Within r2SCAN, an O atom (bonded to 1 In, 1 Ga and 1 Zn; to 1 In, 1 Ga and 2 Zn without the defect; 2.86 Å from the defect) at an O vacancy (charge 0; the missing O was bonded to 1 In and 2 Zn; nearest metals Zn at 1.4 Å, In at 1.7 Å, Zn at 1.8 Å, In at 3.2 Å and Zn at 3.5 Å) in a-InGaZnO₄ (cooling rate 270 K/ps) (remark: such values missed their lab check; a learned potential made the glass; the structure isn't a minimum in HSE06; the sign means little, as η is near 1) is found to have a quadrupole coupling C_Q of ¹⁷O of -4.96 MHz and a field-gradient asymmetry η of 0.90.